Simulation summary

formula	space group	system	theory	result
TiGeO4	Cmmm	(001)-plane biaxial strain: -0.8%	optB88-vdW	average volume per atom 10.2 A^3/atom
Ba2BiTaO6	Fm-3m	-	TPSS	formation energy per atom -2.59 eV/atom
In2GaP2As	Imm2	(001)-plane biaxial strain: -0.75%	DFT (PBE)	average volume per atom 25.3 A^3/atom
Mo4N3	I4/mmm	-	DFT (PBEsol)	formation energy per atom -0.38 eV/atom
LiAgTaNbO6	R3	+1% uniaxial strain along [1-100]	HSE06@PBE	calculated smallest valence-to-conduction band gap at the same k-point 4.065 eV
Fe3Co2Ni2	Cm	+4.5% biaxial strain in the (010) plane	EAM (force field)	average volume per atom 12.0 A^3/atom
ordered Cd0.2Hg0.2Zn0.6S	R3m	(0001)-plane biaxial strain: -1.6%	Stillinger-Weber (force field)	strain energy 4.805 meV/atom; ⟨σ_∥⟩ (tension positive) -2.142 GPa
Ti3MoAl8	Imm2	-	MACE-MPA-0 (machine-learned potential)	G_Hill 67.86 GPa; Hill Young's modulus E_H 173.5 GPa; ν_VRH 0.279; longitudinal wave velocity of the polycrystalline aggregate 7.395 km s⁻¹; transverse acoustic velocity v_T in polycrystalline form 4.096 km s⁻¹; Debye temperature from elastic constants 543.9 K
Pb2TiSnO6	Pmm2	-0.5% uniaxial strain along [100]	DFT (PBE)	average volume per atom 13.9 A^3/atom
Hf2CN	C2/m	ordered R-3m structure	DFT (PBE)	unit cell dimension a 10.77 Å; cell parameter along the b axis 3.248 Å; c lattice constant 9.199 Å; crystal density 13.11 g/cm^3; average nearest-neighbor distance ⟨d_NN⟩ 2.290 Å
KNbS3	R3m	+0.75% [0001] uniaxial strain	DFT (PBE)	calculated bandgap energy 0.52 eV
PdP2	C2/c	-	DFT (PBEsol)	average volume per atom 16.4 A^3/atom